First-principles data

1. As3 K1 Si3 (Cmc21): r²SCAN+rVV10 shear modulus 20 GPa, Young's modulus 50 GPa
2. Co1 O2 (C2/m): r²SCAN+U shear modulus 50 GPa, Young's modulus 133 GPa
3. Au1 P1 S4 Zn1 (I-4): r²SCAN+rVV10 shear modulus 25 GPa, Young's modulus 65 GPa
4. Sc3AlO (Pm-3m): r²SCAN+rVV10 shear modulus 72 GPa, Young's modulus 178 GPa
5. B2 Cu1 O4 (P42/mnm): r²SCAN+U shear modulus 83 GPa, Young's modulus 221 GPa
6. HfTa4Fe6Sb5 (I-4): DFT (r2SCAN) shear modulus 94 GPa, Young's modulus 240 GPa
7. α-PbF2: r²SCAN+rVV10 shear modulus 18 GPa, Young's modulus 50 GPa; vs experimental value: PbF2 (phase not stated): shear modulus = 22.4 GPa; PbF2 (β, Fm-3m): Young's modulus = 60.6 GPa
8. Be2 Se3 Zn1 (R3m): r²SCAN+rVV10 shear modulus 44 GPa, Young's modulus 110 GPa
9. F4 Gd4 La1 O8 Te2 Y3 (P4mm): DFT (r2SCAN) shear modulus 49 GPa, Young's modulus 126 GPa
10. LaThSc2Sb4 (R-3m): DFT (r2SCAN) shear modulus 38 GPa, Young's modulus 95 GPa
11. Ag: DFT (r2SCAN) shear modulus 29 GPa, Young's modulus 80 GPa; vs experimental value: shear modulus = 30.3 GPa (fcc), Young's modulus = 82.7 GPa (isotropic)
12. Fe6 Sn4 Tb1 (R-3m): DFT (r2SCAN) shear modulus 43 GPa, Young's modulus 113 GPa
13. Be1 Te2 Zn1 (P3m1): DFT (r2SCAN) shear modulus 31 GPa, Young's modulus 78 GPa
14. LaPdSi3 (I4mm): DFT (r2SCAN) shear modulus 58 GPa, Young's modulus 149 GPa
15. half-Heusler MgCuSb: DFT-PBEsol shear modulus 41 GPa, Young's modulus 103 GPa
16. Ni2In2O7 (Fd-3m): r²SCAN+U shear modulus 122 GPa, Young's modulus 310 GPa
17. Nd3NiGa10 (Pmmm): DFT (r2SCAN) shear modulus 58 GPa, Young's modulus 142 GPa
18. K2 Te2 Zn1 (Ibam): r²SCAN+rVV10 shear modulus 9 GPa, Young's modulus 24 GPa
19. As10 In13 K3 (R3m): r²SCAN+rVV10 shear modulus 21 GPa, Young's modulus 54 GPa
20. La1 O4 Pa1 (I41/amd): DFT (r2SCAN) shear modulus 55 GPa, Young's modulus 152 GPa
21. Li3MgBiSe (R3m): r²SCAN+rVV10 shear modulus 24 GPa, Young's modulus 58 GPa
22. β-PbTeO3: DFT (r2SCAN) shear modulus 21 GPa, Young's modulus 53 GPa
23. Y4GaS3 (R-3m): DFT-PBEsol shear modulus 47 GPa, Young's modulus 120 GPa
24. Ag1 In1 Ti1 (F-43m): DFT (r2SCAN) shear modulus 36.9 GPa, Young's modulus 98.2 GPa
25. Ge4CO6 (F-43m): DFT (r2SCAN) shear modulus 50 GPa, Young's modulus 125 GPa
26. Be2 Co1 Ni1 (P4/mmm): r²SCAN+rVV10 shear modulus 139 GPa, Young's modulus 341 GPa
27. As2 Te2 W1 (P3m1): r²SCAN+rVV10 shear modulus 21 GPa, Young's modulus 53 GPa
28. NbGe2 (P6222): DFT (r2SCAN) shear modulus 117 GPa, Young's modulus 280 GPa
29. Sc2Mo3GeB2 (I-42m): DFT (r2SCAN) shear modulus 114 GPa, Young's modulus 278 GPa
30. In1 La1 N2 (I-42d): DFT (r2SCAN) shear modulus 22 GPa, Young's modulus 61 GPa
31. Al2 Li1 Sr1 (Cmcm): r²SCAN+rVV10 shear modulus 22 GPa, Young's modulus 54 GPa
32. Gd2O2Te (I4/mmm): DFT (r2SCAN) shear modulus 41 GPa, Young's modulus 106 GPa